Calculated properties

crystal & space group & case & functional & remark & result \\
\hline
ZrSi2 & Cmcm & - & PBE+rVV10L & - & density of states within about 0.2 eV of the Fermi level 0.218 states/eV per atom \\
rhombohedral Mg1 O2 Zn1(11$\bar{2}$0) slab & R$\bar{3}$m & t$_{film}$ = 7.5 Å & DFT (PBE) & doubtful: it includes the strain energy of another functional's geometry & surface energy 2.0 J/m² \\